Cd1 Cu2 S1 Se2 Si1 Te1 (No. 8) by TPSS (remark: doubtful: it includes the strain energy of another functional's geometry) => ΔE_mix vs. Cm Cu₂CdSiSTe₃ and Cm Cu₂CdSiSSe₃ 4.730 meV atom⁻¹